Simulation summary

a Ge vacancy near the interface of pseudomorphic Ge on Si(001) (5.1 Å into the Ge from interface 1, at a site bonded to 4 Ge) was studied in TASK (remark: one site in one model; the same calculation in HSE06 missed its lab check), where its (-1/-2) charge transition level above the Ge VBM equals 0.24 eV.
O_i near SiO2/4H-SiC on the polar (0001) and (0001̄) faces (model 3) (5.6 Å into the 4H-SiC from interface 1, the Si face, (0001), of 4H-SiC against SiO2, bonded to 1 C + 2 Si at charge +2, bonded to 4 Si at charge -2, Fermi level at the VBM of 4H-SiC, against O2 molecules) was studied in r²SCAN (remark: one site in one model; not checked against measurements), where its formation energy of the defect with charge q = 0 equals 0.94 eV.
An O atom (bonded to 3 In and 1 Ga; 3.07 Å from the defect) at an O vacancy holding one H (charge -1; as H on metal; the missing O was bonded to 2 In and 1 Ga; nearest metals In at 1.6 Å, Ga at 1.8 Å, In at 2.2 Å, In at 3.5 Å and In at 3.5 Å) in amorphous In-Ga oxide (In:Ga = 2:1) was studied in LAK on r2SCAN geometries (remark: such values missed their lab check; a learned potential made the glass; it may ionize in a larger cell; metals trap two of the electrons, and in HSE06 such forms are almost never as stable as charge +1), where its C_Q (e²qQ/h) of ¹⁷O equals 1.98 MHz.
Within HISS, gold substituting for aluminum (AuAl) in wurtzite aluminum nitride (net spin moment: 2 μB for charge 0, 1 μB for charge -1) is found to have a generalised configuration coordinate offset ΔQ between the 0 and -1 charge states of 2.02 amu^½ Å and a largest atomic displacement between the 0 and -1 charge states of 0.13 Å.
Tin substituting for gallium adjacent to an arsenic vacancy defect (SnGa–VAs) in zinc-blende gallium(III) arsenide (net spin moment: 0 μB for charge +2, 1 μB for charge +1) was studied in r²SCAN (remark: one charge is never the lowest (negative U); such energies were too low in their lab check), where its vertical emission energy for radiative capture of an electron by the defect in charge state +2 equals 0.06 eV, its vertical optical ionization energy, electron to the conduction band, initial charge state +1 equals 0.84 eV, its vertical emission energy for radiative hole capture at charge state +1 equals 0.12 eV and its vertical photoionization energy for hole emission from charge state +2 equals 0.90 eV.
the reaction Co(Me-amd)2(g) + 2 SiH2I2(g) → CoSi2(s) + 2 C2H2(g) + 4 HCN(g) + 7 H2(g) + 2 I2(g) (Me-amd: N,N'-dimethylacetamidinate) was studied in ωB97M(2) with measured sublimation enthalpies and rev-vdW-DF2's formation energy of the solid (remark: the same calculation in ωB97M-V missed its lab check), where its reaction enthalpy at 298 K equals 10.33 eV.
Within RPBE//rev-vdW-DF2, the HI adsorbate on the Al termination of θ-CuAl2(001) with an existing hydrogen adlayer of 19.2 atoms nm⁻² (cell cross-section 1.46 nm^2) (remark: the same calculation in rev-vdW-DF2 missed its lab check on clean surfaces; the surface itself rearranges; an adsorbed state may be short-lived) is found to have a coverage-induced change in adsorption energy from the clean surface (positive if weaker) of 0.10 eV.
Within RPBE, the zirconium–vacancy pair moving on the tantalum sublattice in rock-salt tantalum monocarbide (Fm-3m, No. 225) (path: the lowest for long-range travel) (remark: not checked against measurements) is found to have an E_m of 5.21 eV.